Calculated properties

| crystal | symmetry | method | remark | mixing energy relative to Al2CO and Al2CS in the R3m structure [meV per atom] |
|---|---|---|---|---|
| monoclinic Al4C2SO | Pm, no. 6 | r2SCAN | doubtful: it includes the strain energy of another functional's geometry | 13.78 |